Computed values

| formula | space group | system | functional | remark | result | expt. |
|---|---|---|---|---|---|---|
| hcp Fe | - | - | GGA-PBE | - | density of states within about 0.2 eV of the Fermi level 1.183 states/eV per atom; mean Fermi velocity 3.720 10⁵ m/s | - |
| CuBiO3 | R-3c | at 6 GPa | PBE+D3 | doubtful | density of states within about 0.2 eV of the Fermi level 0.345 states/eV per atom | - |
| FeCl2 | R-3m | +0.75% biaxial strain in the (0001) plane | GGA-PBEsol | - | density of states within about 0.2 eV of the Fermi level 0.786 states/eV per atom; mean Fermi velocity 1.543 10⁵ m/s; spin polarisation near the Fermi level -100 %; largest spin moment on one atom 3.425 μB | unstrained FeCl2 (CdCl2 type, R-3m): ordered moment = 4.5 μB (for Fe, extrapolated to 0 K) |
| Zn2PH | P-6m2 | at 2 GPa | SCAN | doubtful: the average over energy may be far from the value at the Fermi level itself, and can even change the other way | density of states within about 0.2 eV of the Fermi level 0.040 states/eV per atom | - |
| Nb4MoN5 | R-3m | at 20 GPa | PW91 | doubtful | density of states within about 0.2 eV of the Fermi level 0.457 states/eV per atom | - |
| RuCuAl4 | Cmmm | -1% biaxial strain in the (100) plane | LAK | - | density of states within about 0.2 eV of the Fermi level 0.289 states/eV per atom | - |
| Sn2Al | I4/mmm | -4.5% uniaxial strain along [110] | GGA-PBEsol | - | density of states within about 0.2 eV of the Fermi level 0.506 states/eV per atom | - |
| ZrMoC2 | R-3m | on the lattice of ZrNbC2 | SCAN | - | density of states within about 0.2 eV of the Fermi level 0.315 states/eV per atom; mean Fermi velocity 5.019 10⁵ m/s | - |